akimotoite (MgSiO3) [R-3], -3% biaxial strain in the (0001) plane, other dimensions held
functional: PBE
electron effective mass: 0.41 mₑ

PbPS3 [P21/c], on the lattice of PbPSe3
functional: PBEsol
electron effective mass: 0.65 mₑ

rhombohedral ordered Mg0.25Cd0.5Zn0.25S [R3m]
functional: LDA
electron effective mass: 0.15 mₑ

rhombohedral ordered SnSe1.5S0.5 [R-3m]
functional: r²SCAN
electron effective mass: 0.34 mₑ

Mo2S3Se [P3m1]
functional: LDA (VWN)
electron effective mass: 0.66 mₑ

In2AlGaO6 [R3], at 3 GPa
functional: PBEsol
electron effective mass: 0.24 mₑ

ZrO2 [C2/m], on the lattice of TiO2
functional: SCAN
remark: doubtful: a control may not isolate what it is meant to, or may not be quite as described
electron effective mass: 1.57 mₑ

trigonal YAlN2 [P3m1]
functional: WC
electron effective mass: 0.29 mₑ

tetragonal Ba3In2O6 [I4/mmm], (100)-plane biaxial strain: -1.6%
functional: PBEsol
electron effective mass: 0.31 mₑ

tetragonal Sr2ZrSnO6 [I4/m], (001)-plane biaxial strain: +0.75%
functional: rSCAN
electron effective mass: 0.52 mₑ

tetragonal B2PN [P-4m2], (001)-plane biaxial strain: -2.4%
functional: PBE+D3
remark: doubtful
electron effective mass: 0.27 mₑ

orthorhombic ordered GaP0.75As0.25 [Amm2]
functional: LDA
electron effective mass: 0.33 mₑ

tetragonal NaBiHf2O6 [P4/mmm]
functional: WC
electron effective mass: 0.42 mₑ

orthorhombic AlB7P8 [Pmm2]
functional: r2SCAN+D4
electron effective mass: 0.33 mₑ

monoclinic ordered Zr0.25Ti0.75O2 [Cm], (010)-plane biaxial strain: -1.5%
functional: PBEsol
electron effective mass: 0.64 mₑ

tetragonal titania [P42/mnm], in the SnO2 lattice
functional: LDA
remark: doubtful
electron effective mass: 1.02 mₑ
measured: unstrained TiO2 (anatase, I41/amd): electron mass 1 m_e (single crystal)

rhombohedral ordered MgTi0.5Zr0.5O3 [R3]
functional: PBE
remark: doubtful
electron effective mass: 3.92 mₑ

cubic disodium oxide [Pn-3m], pressure: 2 GPa
functional: LDA
electron effective mass: 0.23 mₑ

monoclinic PbGe3Si2N8 [Pm]
functional: PBE
electron effective mass: 0.33 mₑ

Li6NBr3 [I4/m], -4.5% uniaxial strain along [100]
functional: r²SCAN
electron effective mass: 0.36 mₑ

Cs2Pt3S2Se2 [Fmm2]
functional: PBEsol
remark: doubtful
electron effective mass: 0.98 mₑ

monoclinic ordered In0.4Al0.6As [C2]
functional: r²SCAN
electron effective mass: 0.09 mₑ

rhombohedral ordered SnS1.25Se0.75 [R3m]
functional: PBE
electron effective mass: 0.33 mₑ

rhombohedral ordered Mg0.75Zn0.25O [R-3m], pressure: 6 GPa
functional: PBE
electron effective mass: 0.32 mₑ